Calculated properties

R-3m NaInS2 (10-14) contacted by P4/mmm TiAl (110) by r2SCAN+rVV10 with HSE06 band edges (remark: this method failed a lab check: a barrier's change between two metals on one substrate) → n-type Schottky barrier 0.170 eV, p-type Schottky barrier 2.63 eV
Fm-3m Al(111) on P6222 NbGe2(0001), fit 4 by r2SCAN+rVV10 → work of separation W_sep 2.42 J m-2, shortest film–substrate distance 2.53 Å, junction contact potential -0.269 eV
CdCl2 on PtSTe by r2SCAN+rVV10 → areal binding energy 10.9 meV/Å^2, interlayer spacing 3.64 Å, potential step due to the interface dipole -0.0516 eV
F-43m BAs (110) on Pn-3m SiC2N4 (110) by r2SCAN+rVV10 with HSE06 band edges → valence band offset ΔEv (positive if lower in SiC2N4) 2.15 eV, conduction band offset ΔEc (positive if lower in SiC2N4) -1.66 eV